Computed values

Compound & Symmetry & System & Theory & Remark & Surface formation energy [J m⁻²] \\
\hline
NiSb2O6 & P42/mnm & (210) facet & r2SCAN+U & may be polar & 1.6 \\
alpha-MnAs & P63/mmc & (20-21) surface & r2SCAN meta-GGA & - & 1.2 \\